DFT results

Zr₂GaSi (zirconium gallium silicide) (space group No. 38) by r2SCAN meta-GGA -> mean atoms-in-molecules (AIM) charge on Zr 1.35 e, mean atoms-in-molecules (AIM) charge on Ga -1.19 e, mean atoms-in-molecules (AIM) charge on Si -1.51 e
intermetallic Sr₂Pt₃AgAl₄ (space group No. 115) by r2SCAN meta-GGA -> compression modulus 97 GPa